Simulation summary

Calculations on ZrSeS (P3m1) with r2SCAN+D4 yield a vdW-corrected r2SCAN phonon thermal conductivity κph in the direction of best heat conduction at 300 K of 12.0 W/m-K.
With r2SCAN+D4, we obtain for AlGeSe3 (P-31m, No. 162) a vdW-corrected r2SCAN phonon thermal conductivity κph in the direction of best heat conduction at 300 K of 8.9 W/m-K.
With r²SCAN, we obtain for lanthanum oxybromide (P4/nmm, No. 129) a vdW-corrected r2SCAN phonon thermal conductivity κph in the direction of best heat conduction at 300 K of 6.62 W/m-K.
Calculations on 3R-molybdenum diselenide (R3m, No. 160) with r2SCAN+rVV10 yield a vdW-corrected r2SCAN phonon thermal conductivity κph in the direction of best heat conduction at 300 K of 49.6 W/m-K.
With r2SCAN+rVV10, we obtain for magnesium thioaluminate (P-3m1, No. 164) a vdW-corrected r2SCAN phonon thermal conductivity κph in the direction of best heat conduction at 300 K of 26.6 W/m-K.
With r2SCAN+D4, we obtain for TiS3 (P21/m) a vdW-corrected r2SCAN phonon thermal conductivity κph in the direction of best heat conduction at 300 K of 16.6 W/m-K.
Calculations on NdNiBr (P-3m1, No. 164) with r2SCAN+rVV10 yield a vdW-corrected r2SCAN phonon thermal conductivity κph in the direction of best heat conduction at 300 K of 4.9 W/m-K.
With r2SCAN+rVV10, we obtain for α-GeSe (Pnma) a vdW-corrected r2SCAN phonon thermal conductivity κph in the direction of best heat conduction at 300 K of 9.0 W/m-K.
With r2SCAN+rVV10, we obtain for NaMnCl4 (P2/c) (temperature: 300) (remark: without scattering by spins) a vdW-corrected r2SCAN phonon thermal conductivity κph in the direction of best heat conduction at 300 K of 1.2 W/m-K, an average LTC at 300 K excluding isotope scattering, from r2SCAN Boltzmann transport calculations of 0.84 W/m-K, an a-axis lattice thermal conductivity at 300 K (r2SCAN, phonon BTE) of 0.81 W/m-K, a lattice contribution to the thermal conductivity along b at 300 K (Boltzmann transport, r2SCAN meta-GGA) of 0.70 W/m-K and a lattice thermal conductivity along the c axis at 300 K (BTE, r2SCAN) of 0.93 W/m-K.
With r2SCAN+D4, we obtain for 2H-tungsten diselenide (P6_3/mmc, No. 194) a vdW-corrected r2SCAN phonon thermal conductivity κph in the direction of best heat conduction at 300 K of 57.1 W/m-K.
With r²SCAN, we obtain for ilmenite-type potassium metaantimonate a vdW-corrected r2SCAN phonon thermal conductivity κph in the direction of best heat conduction at 300 K of 8.13 W/m-K.
Calculations on SiTeS (P2_1/c, No. 14) with r2SCAN+D4 yield a vdW-corrected r2SCAN phonon thermal conductivity κph in the direction of best heat conduction at 300 K of 3.1 W/m-K.